Within GW (G0W0 from PBE), In₃GaAs₂P₂ [Amm2, no. 38] is found to have a calculated bandgap of 0.66 eV. An ultrathin sheet of Bi₃SbTe₆ [Cm, no. 8] (3-layer stack) was studied in HSE06@PBE, where its calculated bandgap equals 0.64 eV. An ultrathin sheet of BaSnPCl [R3m, no. 160] (number of layers: 1) was studied in HSE06 hybrid DFT, where its calculated bandgap equals 1.76 eV. Within AM05, a (10-10) film of ZnTe (about 7 Å thick) is found to have a calculated bandgap of 1.83 eV.